DFT results

Formula	Space group	Method	Energy relative to the P21 ordering [meV/atom]
GeSiN2O	Cm, no. 8	SevenNet-0+D3(BJ) (machine-learned potential)	1.188